CsSb₂ (space group Fd-3m) | PBEsol+D3(BJ) (remark: doubtful: it includes the strain energy of another functional's geometry) | enthalpy of formation: -0.31 eV per atom
Al₂MnCa₃Si₃ (space group P6₃/mmc) | GGA-PBE | enthalpy of formation: -0.30 eV per atom
SnSe₂ (stannic selenide), isolated sheet | GGA-PBEsol | enthalpy of formation: -0.32 eV per atom
SiIn (space group I-4m2) | WC | enthalpy of formation: 0.37 eV per atom
ordered MoS₀.₅Se₁.₅ (space group P3m1) | GGA-PBE (remark: doubtful: it includes the strain energy of another functional's geometry) | enthalpy of formation: -0.68 eV per atom
AlB₅N₃P₃ (space group P3m1) | GGA-PBE (remark: doubtful: it includes the strain energy of another functional's geometry) | enthalpy of formation: 0.01 eV per atom
ordered Sn₀.₂₅Si₀.₇₅O₂ (space group C2/m) | GGA-PBE (remark: doubtful: it includes the strain energy of another functional's geometry) | enthalpy of formation: -2.26 eV per atom
Nb₂S₅ (space group P2/m) | GGA-PBE | enthalpy of formation: -0.65 eV per atom
CuAg (space group P4/mmm) | PET-OMAD-S (machine-learned potential) | enthalpy of formation: 0.10 eV per atom
Ti₂ZrBa₃O₉ (space group P-3m1) | SevenNet-0+D3(BJ) (machine-learned potential) | enthalpy of formation: -3.26 eV per atom
TiHf₂O₆ (space group P-3m1) | PW91 (remark: doubtful: it includes the strain energy of another functional's geometry) | enthalpy of formation: -3.32 eV per atom
NiPtAs (space group P4/nmm) | PET-OMat-S (machine-learned potential) | enthalpy of formation: -0.17 eV per atom
Al₄In₂NAs₅ (space group P3m1) | GGA-PBE (remark: doubtful: it includes the strain energy of another functional's geometry) | enthalpy of formation: -0.33 eV per atom
SnSi₂Ge₃ (space group P3m1) | PET-MAD-S 1.6 (machine-learned potential) | enthalpy of formation: 0.07 eV per atom
PtMnTe₂ (space group P-3m1) | r²SCAN (remark: doubtful: it includes the strain energy of another functional's geometry) | enthalpy of formation: -0.29 eV per atom
AgInIr4O8 (space group F-43m) | SevenNet-0 (machine-learned potential) | enthalpy of formation: -0.56 eV per atom
MgZn3Se2Te2 (space group Pm) | r²SCAN | enthalpy of formation: -0.80 eV per atom
ReMo₃S₈ (space group P-6m2) | PBE+D3(BJ) | enthalpy of formation: -0.85 eV per atom
VInO₃ (space group Pnma) | GGA-PBEsol | enthalpy of formation: -1.90 eV per atom
Mo4S5Se3 (space group P3m1) | optB88-vdW (remark: doubtful: it includes the strain energy of another functional's geometry) | enthalpy of formation: -0.92 eV per atom
VHfCSi (space group R3m) | GGA-PBE (remark: doubtful: it includes the strain energy of another functional's geometry) | enthalpy of formation: -0.54 eV per atom
RuHfSr₂O₆ (space group I4/m) | r²SCAN | enthalpy of formation: -2.91 eV per atom
PbZrO₃ (lead(II) zirconate) (space group Pnma) | GGA-PBE | enthalpy of formation: -2.50 eV per atom
Au₃AsSe₄ (space group I-42m) | GGA-PBE | enthalpy of formation: 0.05 eV per atom